Task: estimate the revTPSS result for ZrSiC$_{2}$ (P3m1, trigonal) ((0001) in-plane biaxial strain of +1.5%).
Answer: directional harmonic mean hole mass ⟨1/m$_{h}$*⟩⁻¹ 0.388 mₑ

Task: estimate the DFT-r2SCAN result for Ca4BiTe2Br (Cccm).
Answer: directional harmonic mean hole mass ⟨1/m$_{h}$*⟩⁻¹ 0.326 mₑ and energy relative to the I4/mmm ordering 17.92 meV atom⁻¹

Task: estimate the DFT-PBEsol result for chalcopyrite CdSiAs$_{2}$ (+1% uniaxial strain parallel to [001]).
Answer: directional harmonic mean hole mass ⟨1/m$_{h}$*⟩⁻¹ 0.105 mₑ, ΔE vs. the undeformed cell 0.349 meV atom⁻¹ and stress along the uniaxial loading direction (positive for tension) 0.504 GPa

Task: estimate the PBEsol+D3(BJ) result for C$_{10}$H$_{12}$N$_{2}$ (P2$_{1}$/c, monoclinic) (under 1.5 GPa).
Answer: directional harmonic mean hole mass ⟨1/m$_{h}$*⟩⁻¹ 1.624 mₑ

Task: estimate the PBEsol+D3(BJ) result for B1 ZnO (under uniaxial strain of -1.5% in the [111] direction, other dimensions fixed) (remark: doubtful).
Answer: directional harmonic mean hole mass ⟨1/m$_{h}$*⟩⁻¹ 0.742 mₑ
Experiment gives unstrained ZnO (P63mc) a hole mass of 0.59 m_e (overall value).

Q: What does DFT-PBEsol give for B-type Y$_{2}$O$_{3}$ ((010) in-plane biaxial strain of +4.5%)?
A: The directional harmonic mean hole mass ⟨1/m$_{h}$*⟩⁻¹ is 1.311 mₑ, the ΔE vs. the undeformed cell is 42.38 meV atom⁻¹ and the mean in-plane stress (negative in compression) is 11.11 GPa.

Q: What does HSE06+D3(BJ) give for C$_{8}$H$_{7}$BrO$_{2}$ (P$\bar{1}$, triclinic) ((001) in-plane biaxial strain of -1%) (remark: doubtful)?
A: The directional harmonic mean hole mass ⟨1/m$_{h}$*⟩⁻¹ is 2.857 mₑ.

Q: What does vdW-DF-C09 give for tetragonal CaTiO$_{3}$ perovskite (remark: doubtful)?
A: The directional harmonic mean hole mass ⟨1/m$_{h}$*⟩⁻¹ is 1.911 mₑ.

Task: estimate the r2SCAN+D3(BJ) result for C$_{8}$H$_{6}$N$_{2}$O$_{2}$Se$_{4}$ (P$\bar{1}$, triclinic).
Answer: directional harmonic mean hole mass ⟨1/m$_{h}$*⟩⁻¹ 0.510 mₑ

Q: What does DFT (LDA) give for Au$_{2}$CO$_{3}$ (P2$_{1}$/m, monoclinic)?
A: The directional harmonic mean hole mass ⟨1/m$_{h}$*⟩⁻¹ is 1.619 mₑ.

Task: estimate the DFT (LDA) result for C$_{8}$H$_{14}$O$_{6}$Se$_{2}$ (P$\bar{1}$, triclinic) (remark: doubtful).
Answer: directional harmonic mean hole mass ⟨1/m$_{h}$*⟩⁻¹ 3.778 mₑ

Q: What does DFT-r2SCAN give for Ba$_{2}$OHI (P$\bar{1}$, triclinic) (ordered P$\bar{1}$ structure with 57% unlike-atom pairs)?
A: The directional harmonic mean hole mass ⟨1/m$_{h}$*⟩⁻¹ is 3.351 mₑ and the energy relative to the C2/m ordering is 1.100 meV atom⁻¹.

Task: estimate the SOGGA result for rubidium potassium lithium arsenide (RbKLiAs) (P2$_{1}$/m, monoclinic) (remark: doubtful).
Answer: directional harmonic mean hole mass ⟨1/m$_{h}$*⟩⁻¹ 3.386 mₑ

Q: What does rVV10 give for C4Br4S3 (P-1) (on the lattice of C4Cl4S3) (remark: doubtful)?
A: The directional harmonic mean hole mass ⟨1/m$_{h}$*⟩⁻¹ is 2.546 mₑ.

Q: What does DFT-HSE06 give for GdOH (R-3m) (+3% biaxial strain in the (0001) plane, other dimensions held)?
A: The directional harmonic mean hole mass ⟨1/m$_{h}$*⟩⁻¹ is 0.817 mₑ and the maximum local spin moment is 6.849 Bohr magnetons.

Task: estimate the DFT-PBEsol result for lithium zinc aluminum selenide (LiZn$_{2}$AlSe$_{4}$) (I$\bar{4}$, tetragonal) (using the LiCd$_{2}$AlSe$_{4}$ cell parameters).
Answer: directional harmonic mean hole mass ⟨1/m$_{h}$*⟩⁻¹ 0.414 mₑ, G$_{Hill}$ 21.81 GPa, E$_{VRH}$ 52.82 GPa, C$_{11}$ 50.60 GPa and C$_{12}$ 20.35 GPa

Q: What does DFT-r2SCAN give for calcium potassium selenide (CaK$_{2}$Se$_{2}$) (P$\bar{3}$m1, trigonal) ((10$\bar{1}$0) in-plane biaxial strain of +1.6%) (remark: doubtful)?
A: The directional harmonic mean hole mass ⟨1/m$_{h}$*⟩⁻¹ is 2.562 mₑ.

Q: What does LAK give for CsPbGeO$_{3}$F (P$\bar{6}$m2, hexagonal)?
A: The directional harmonic mean hole mass ⟨1/m$_{h}$*⟩⁻¹ is 1.190 mₑ.

Q: What does DFT-HSE06 give for Ba$_{2}$AuO$_{2}$Br (R$\bar{3}$m, rhombohedral) (remark: doubtful)?
A: The directional harmonic mean hole mass ⟨1/m$_{h}$*⟩⁻¹ is 4.191 mₑ.

Task: estimate the DFT-PBEsol result for Al$_{2}$TeO$_{6}$ (P$\bar{3}$1m, trigonal) ((11$\bar{2}$0) in-plane biaxial strain of -1.5%).
Answer: directional harmonic mean hole mass ⟨1/m$_{h}$*⟩⁻¹ 0.864 mₑ, ΔE vs. the undeformed cell 6.702 meV atom⁻¹ and mean in-plane stress (negative in compression) -7.562 GPa

Q: What does DFT-r2SCAN give for RbTlSc2S4 (P-6m2)?
A: The directional harmonic mean hole mass ⟨1/m$_{h}$*⟩⁻¹ is 0.832 mₑ.

Q: What does HSE06+D3(BJ) give for C$_{10}$H$_{8}$Cl$_{2}$CuI$_{2}$N$_{2}$ (P$\bar{1}$, triclinic) (under uniaxial strain of +1.5% in the [100] direction, other dimensions fixed) (remark: doubtful)?
A: The directional harmonic mean hole mass ⟨1/m$_{h}$*⟩⁻¹ is 1.565 mₑ.

Q: What does DFT-PBEsol give for cadmium zinc sulfide (CdZn$_{6}$S$_{7}$) (R3m, rhombohedral)?
A: The directional harmonic mean hole mass ⟨1/m$_{h}$*⟩⁻¹ is 0.556 mₑ.

Q: What does r2SCAN+D3(BJ) give for C$_{2}$As$_{2}$F$_{12}$N$_{2}$Te$_{4}$ (P2$_{1}$/c, monoclinic) (under 0.5 GPa) (remark: doubtful)?
A: The directional harmonic mean hole mass ⟨1/m$_{h}$*⟩⁻¹ is 3.691 mₑ.

Task: estimate the DFT (LDA) result for titanium chloride (TiCl$_{2}$) (Fmm2, orthorhombic) ((010) in-plane biaxial strain of -0.5%) (remark: doubtful).
Answer: directional harmonic mean hole mass ⟨1/m$_{h}$*⟩⁻¹ 0.859 mₑ

Q: What does TASK give for ScAl$_{2}$CNO (R$\bar{3}$m, rhombohedral)?
A: The directional harmonic mean hole mass ⟨1/m$_{h}$*⟩⁻¹ is 0.436 mₑ.

Task: estimate the SCAN+rVV10 result for BiGaSeO$_{6}$ (P312, trigonal).
Answer: directional harmonic mean hole mass ⟨1/m$_{h}$*⟩⁻¹ 0.558 mₑ

Q: What does r2SCAN+SOC give for CaGeTe$_{2}$ (P4/mmm, tetragonal)?
A: The directional harmonic mean hole mass ⟨1/m$_{h}$*⟩⁻¹ is 0.079 mₑ.

Task: estimate the rev-vdW-DF2 result for W$_{3}$Se$_{2}$Te$_{4}$ (P3m1, trigonal) (+1.6% uniaxial strain parallel to [1$\bar{1}$00]).
Answer: directional harmonic mean hole mass ⟨1/m$_{h}$*⟩⁻¹ 0.651 mₑ, ΔE vs. the undeformed cell 2.634 meV atom⁻¹ and stress along the uniaxial loading direction (positive for tension) 2.163 GPa

Q: What does TASK give for NaSc2NbO6 (R3, rhombohedral) (remark: doubtful)?
A: The directional harmonic mean hole mass ⟨1/m$_{h}$*⟩⁻¹ is 4.983 mₑ.

Task: estimate the rVV10 result for C$_{7}$H$_{5}$Br$_{2}$NO$_{2}$ (P$\bar{1}$, triclinic) (+1% uniaxial strain parallel to [010]).
Answer: directional harmonic mean hole mass ⟨1/m$_{h}$*⟩⁻¹ 2.815 mₑ, ΔE vs. the undeformed cell 0.123 meV atom⁻¹ and stress along the uniaxial loading direction (positive for tension) 0.289 GPa

Task: estimate the DFT-HSE06 result for Li$_{2}$BaSiO$_{4}$ (I$\bar{4}$2m, tetragonal) ((100) in-plane biaxial strain of -2%) (remark: doubtful).
Answer: directional harmonic mean hole mass ⟨1/m$_{h}$*⟩⁻¹ 1.138 mₑ